DFT results

With MACE-MPA-0+D3(BJ) (machine-learned potential), we obtain for a neutral Se vacancy (site 2 of 3) in Cd2Zn4S3Se3 [Pmm2] (24-atom cell, from the pure elements) a formation energy of 3.48 eV.

Calculations on a neutral hafnium vacancy (site 2 of 2) in Hf$_{2}$NbS$_{10}$Zr$_{2}$ [P3m1, trigonal] (45-atom simulation cell, with respect to the elemental phases) with HSE06+D3(BJ) (remark: doubtful: it includes the strain energy of another functional's geometry) yield a formation energy of 7.51 eV.

With HSE06 hybrid DFT, we obtain for a neutral selenium antisite on the sulfur site in CdPb$_{2}$SSe$_{2}$ [Imm2, orthorhombic] (30-atom simulation cell, with respect to the elemental phases) (remark: doubtful: it includes the strain energy of another functional's geometry) a formation energy of -0.08 eV.

With r2SCAN+SOC, we obtain for a neutral Al vacancy in CuCdAlS3 [Cm] (36-atom cell, from the pure elements) (remark: doubtful: it includes the strain energy of another functional's geometry) a formation energy of 4.55 eV.

Calculations on a neutral Sn vacancy (site 1 of 5) in Sn5Ge4Si [Cm] (30-atom cell, from the pure elements) with HSE06 hybrid DFT (remark: doubtful: it includes the strain energy of another functional's geometry) yield a formation energy of 2.44 eV.

Calculations on a neutral ruthenium vacancy (11-fold site) in P$_{4}$Ru$_{6}$Sc [P$\bar{6}$m2, hexagonal] (33-atom simulation cell, with respect to the elemental phases) with MACE-MPA-0 (machine-learned potential) yield a formation energy of 1.38 eV.

With HSE06 hybrid DFT, we obtain for a neutral phosphorus vacancy (next to 4 Ga) in Ga$_{5}$In$_{3}$P$_{2}$Sb$_{6}$ [Pmm2, orthorhombic] (32-atom simulation cell, with respect to the elemental phases) (remark: doubtful: it includes the strain energy of another functional's geometry) a formation energy of 2.38 eV.

Calculations on a neutral Ga-on-Ir antisite (10-fold site) in Y4Ir4Ga [C2/m] (27-atom cell, from the pure elements) with DFT (PBEsol) yield a formation energy of 0.61 eV.

With PET-OMat-S (machine-learned potential), we obtain for a neutral Sc-on-Y antisite (site 2 of 3) in Y5Sc3Sb8 [R-3m] (32-atom cell, from the pure elements) a formation energy of 0.40 eV.

Calculations on a neutral sulfur vacancy (site 1 of 7) in MoNb$_{3}$S$_{7}$Se [R3m, rhombohedral] (36-atom simulation cell, with respect to the elemental phases) with DFT-LDA (remark: doubtful: it includes the strain energy of another functional's geometry) yield a formation energy of 3.86 eV.

With DFT (PBEsol), we obtain for a neutral antimony vacancy (5-fold site) in AgLa$_{2}$Pd$_{4}$Sb$_{3}$ [P$\bar{4}$m2, tetragonal] (30-atom simulation cell, with respect to the elemental phases) a formation energy of 2.15 eV.

Calculations on a neutral selenium vacancy in AgAlSe$_{2}$ [R$\bar{3}$m, rhombohedral] (28-atom simulation cell, with respect to the elemental phases) with DFT (PBEsol) (remark: doubtful: a reported test of magnetic order or of stability may not show what is said of it) yield a formation energy of 2.23 eV.

Calculations on a neutral titanium vacancy in Al$_{3}$Ti [R$\bar{3}$m, rhombohedral] (supercell of 36 atoms, under titanium-rich conditions) with HSE06 hybrid DFT (remark: doubtful: it includes the strain energy of another functional's geometry) yield a formation energy of 2.64 eV.

With r2SCAN meta-GGA, we obtain for a neutral selenium vacancy (next to 2 Hf and 1 V) in a sheet of HfSe$_{8}$TiV$_{2}$ (36-atom simulation cell, with respect to the elemental phases) (remark: doubtful: it includes the strain energy of another functional's geometry) a formation energy of 1.84 eV.

Calculations on a neutral iridium vacancy (next to 6 La and 1 Ni) in Ir$_{2}$La$_{6}$NiPt [R3, rhombohedral] (30-atom simulation cell, with respect to the elemental phases) with HSE06 hybrid DFT (remark: doubtful: it includes the strain energy of another functional's geometry) yield a formation energy of 1.82 eV.

Calculations on a neutral Cu interstitial in Ba2SrReO6 [C2/m] (30-atom cell, from the pure elements) with DFT (PBEsol) (remark: doubtful) yield a formation energy of 3.12 eV.

With r2SCAN meta-GGA, we obtain for a neutral lanthanum vacancy in La$_{2}$N$_{6}$P$_{2}$Sr [P$\bar{1}$, triclinic] (33-atom simulation cell, with respect to the elemental phases) a formation energy of 7.24 eV.

With r2SCAN meta-GGA, we obtain for a neutral bismuth vacancy in Bi$_{2}$Sr$_{3}$ [R$\bar{3}$c, rhombohedral] (supercell of 30 atoms, under bismuth-rich conditions) a formation energy of 3.51 eV.

With DFT (PBEsol), we obtain for neutral oxygen at an interstitial site in C$_{4}$N$_{4}$TaZr$_{7}$ [Pm, monoclinic] (32-atom simulation cell, with respect to the elemental phases) a formation energy of -0.18 eV.

Calculations on a neutral tin vacancy (site 1 of 3) in S$_{5}$Se$_{3}$Sn$_{3}$Ti [P1, triclinic] (24-atom simulation cell, with respect to the elemental phases) with r2SCAN-L (remark: doubtful: it includes the strain energy of another functional's geometry) yield a formation energy of 2.97 eV.

Calculations on a neutral native mercury interstitial in Hg$_{2}$Se$_{2}$Te$_{5}$Zn$_{5}$ [P1, triclinic] (28-atom simulation cell, with respect to the elemental phases) with r2SCAN meta-GGA yield a formation energy of 1.87 eV.

Calculations on a neutral Tl vacancy in Tl2PbHfS4 [C2/c] (32-atom cell, from the pure elements) with MACE-MPA-0 (machine-learned potential) yield a formation energy of 0.61 eV.

Calculations on neutral hydrogen at an interstitial site in VW$_{7}$ [P4/mmm, tetragonal] (supercell of 32 atoms, under vanadium-rich conditions) with r2SCAN+SOC (remark: doubtful: it includes the strain energy of another functional's geometry) yield a formation energy of 0.54 eV.

Calculations on a neutral magnesium vacancy in Ag$_{2}$Au$_{5}$Mg [C2/m, monoclinic] (32-atom simulation cell, with respect to the elemental phases) with DFT-LDA (remark: doubtful: it includes the strain energy of another functional's geometry) yield a formation energy of 3.05 eV.